When the (100) surface of AgPd₈Fe₂ (space group C2/m) (13.2 Å thick film) is calculated with DFT-r2SCAN (remark: doubtful: the result may have an error that comes from the set-up or the analysis), the maximum local spin moment is 3.630 μ_B.